[vdW-DF-cx] BiFe2Cl, 2D sheet (remark: doubtful): work function φ = 4.44 eV
[PBE] ordered ReS0.5Se1.5, 2D sheet (remark: doubtful): work function φ = 4.17 eV
[MS2] SnHfTe4, 2D sheet: work function φ = 5.38 eV
[r2SCAN] GaSbTe3, 2D sheet: work function φ = 4.99 eV
[PBE] HfSnSe4, sheet: work function φ = 5.89 eV
[HSE06] ZrTiSe2Te2, sheet, +0.75% biaxial strain in its plane (remark: doubtful): work function φ = 4.93 eV
[PBEsol] TaS2, 2D sheet: work function φ = 5.10 eV
[PBE] SnNbS2Se2, 2D sheet: work function φ = 5.52 eV
[r2SCAN] CuSe, sheet: work function φ = 5.89 eV
[LDA] NiO, 2D sheet, on the lattice of SnO: work function φ = 5.30 eV
[PBEsol] VSe2, 2D sheet: work function φ = 5.04 eV
[revPBE] ordered Zr0.5Ti0.5Se2, 2D sheet: work function φ = 5.27 eV
[PBEsol] SbAlSe2Te, 2D sheet: work function φ = 5.24 eV
[PW91] InAuSe2, 2D sheet: work function φ = 4.60 eV
[PBE+SOC] PtSeTe, 2D sheet, -0.5% biaxial strain in its plane (remark: doubtful): work function φ = 4.93 eV
[PBE] NbMoSe2Te2, sheet (remark: doubtful): work function φ = 4.87 eV